Cu2C3S3 [P-1], Sb substituting for C (site 1 of 3), 1 in 12
functional: r2SCAN
ΔE$_{sub}$: 2.96 eV

YSc2Pt9 [P4/mmm], neutral Pt vacancy (site 4 of 4), 24-atom cell, from the pure elements
functional: PBEsol
defect formation energy: 1.80 eV

Nb$_{2}$AlW$_{12}$ [I4/m]
functional: SevenNet-l3i5 (machine-learned potential)
second-order elastic constant C$_{44}$: 78.53 GPa
largest normal-mode wavenumber at the simulation cell's Brillouin-zone center: 293.2 1/cm
mixing enthalpy with respect to I4/m AlW$_{4}$ and I4/m NbW$_{4}$: -6.688 meV atom⁻¹
ν$_{VRH}$: 0.376
speed of sound (longitudinal, polycrystalline): 4.846 km s⁻¹
polycrystalline transverse sound velocity: 2.160 km s⁻¹

Cu$_{5}$AlP [P4/mmm], P-site Se, substitution level 1/4
functional: HSE06
D(E) averaged from about 0.4 eV below to about 0.4 eV above E$_{F}$: 0.229 states/eV per atom

corundum-type In$_{2}$O$_{3}$, (11$\bar{2}$0) surface plane, 11.0 Å thin film
functional: HSE06
calculated minimum direct energy gap: 2.012 eV
measured: bulk In2O3 (cubic, Ia-3): band gap 2.8 eV (direct)

SrAgZnSi$_{2}$ [I$\bar{4}$m2]
functional: PBEsol
ΔE$_{f}$: -0.37 eV/atom

LaIr [P6$_{3}$/mmc], (10$\bar{1}$0) surface plane, 3.8 Å thin film
functional: TM
WF: 2.25 eV

Ca$_{3}$Gd$_{4}$O$_{9}$ [R3], Ca-site Lu (site 2 of 3), substitution level 1/6
functional: DSH
calculated maximum gap around the Fermi energy: 5.207 eV
calculated gap between the highest occupied and lowest unoccupied levels: 0.211 eV
M$_{tot}$ per cell: 57 μ_B
maximum local spin moment: 7.078 μ_B

zinc-blende AlAs, (110) surface plane, 16.1 Å thin film
functional: TPSS
ionisation energy: 5.40 eV
measured: AlAs (F-43m): ionisation energy 6 eV

Cr2Ag2SbS6 [C2/m], V substituting for Cr, 1 in 6
functional: r2SCAN+rVV10
M$_{tot}$ per cell: 14 μ_B
maximum local spin moment: 2.762 μ_B

Cs$_{2}$OsO$_{2}$F$_{4}$ [C2/m], (010) surface plane, 9.5 Å thin film
functional: HSE06
surface energy per unit area: 0.27 J m⁻²

LiMnF4 [P21/c], (010) surface, 4.6 Å film
functional: HSEsol
ionisation energy: 9.54 eV

B$_{4}$N$_{3}$P [Amm2], neutral P-on-B antisite defect (next to 2 N), 64-atom supercell, elemental reference states
functional: rMS-RPBEl
remark: doubtful: it includes the strain energy of another functional's geometry
defect formation energy: 6.21 eV

BaGaAl [P-6m2], (11-20) surface, 13.3 Å film
functional: SCAN+rVV10
remark: doubtful: it includes the strain energy of another functional's geometry
surface energy per unit area: 0.98 J m⁻²

YRh2Zn3 [P6/mmm], Ag substituting for Rh, 1 in 12
functional: r2SCAN+SOC
D(E) averaged from about 0.4 eV below to about 0.4 eV above E$_{F}$: 0.536 states/eV per atom

Ti$_{4}$Ir$_{3}$ [R$\bar{3}$]
functional: r2SCAN+SOC
D(E) averaged from about 0.4 eV below to about 0.4 eV above E$_{F}$: 0.960 states/eV per atom